First-principles data

According to r2SCAN+rVV10, the reaction Si-C + H2 → Si-H + H-C of one molecule with one Si-C bond in amorphous SiCN:H dielectric whose H atomic fraction is 21% (represented by Si46N32C26H28) (at one 2.09 Å bond picked for a low transition state, with the attacked Si bonded to 2 N and 2 C, and the leaving C to 1 H and 3 Si at angles of 101°, 111° and 129° to the bond, in the product) (remark: the glass is a bond-switching model) has a distance from the attacked Si to the leaving C of 3.28 Å, a distance from the attacked Si to the molecule's attacking H of 1.46 Å, a distance from the molecule's attacking H to the transferred H of 1.45 Å and a distance from the leaving C to the transferred H of 1.08 Å.

According to r2SCAN+rVV10, the reaction Si-C + CH3OH → Si-OCH3 + H-C of one molecule with one Si-C bond in amorphous SiC:H with a hydrogen content of 42 at.% (simulation cell Si40C44H60) (at one 1.91 Å bond picked for a low transition state, with the attacked Si bonded to 1 H and 3 C, and the leaving C to 1 H and 3 Si at angles of 101°, 103° and 131° to the bond, with the molecule beside it, before it reacts) (remark: the glass is a bond-switching model) has a distance from the attacked Si to the leaving C of 1.94 Å, a distance from the attacked Si to the molecule's O of 2.65 Å, a distance from the molecule's O to the transferred H of 0.97 Å and a distance from the leaving C to the transferred H of 3.35 Å.